Simulation summary

According to phonons alone in r²SCAN, at 300 K, tetragonal YCdIn2 [P4/mmm] has a mean free path of electrons at 300 K in r2SCAN of 15.6 nm.
At the phonons alone in r²SCAN, at 300 K level, hexagonal CaTl2 [P63/mmc] shows a mean free path of electrons at 300 K in r2SCAN of 9.4 nm.
At the phonons alone in r²SCAN, at 300 K level, tetragonal Rh2Be [I4/mmm] shows a mean free path of electrons at 300 K in r2SCAN of 3.8 nm.
At the phonons alone in r²SCAN, at 300 K level, tetragonal ZrTi3As2 [I4/mmm] shows a mean free path of electrons at 300 K in r2SCAN of 7.2 nm.
According to phonons alone in r²SCAN, at 300 K, hexagonal Hf3HgB4 [P-6m2] has a mean free path of electrons at 300 K in r2SCAN of 19.6 nm.
At the phonons alone in r²SCAN, at 300 K level, orthorhombic CaPdGa2 [Cmcm] shows a mean free path of electrons at 300 K in r2SCAN of 6.0 nm.
At the phonons alone in r²SCAN, at 300 K level, tetragonal NaCo2P2 [I4/mmm] shows a mean free path of electrons at 300 K in r2SCAN of 9.6 nm.
According to phonons alone in r²SCAN, at 300 K, tetragonal Pd3In [P4/mmm] has a mean free path of electrons at 300 K in r2SCAN of 17.1 nm.